DFT results

| formula | space group | functional | nearest neighbours (Pt–As) [Å] |
|---|---|---|---|
| Pt2As | C2/m | r2SCAN | 2.45 |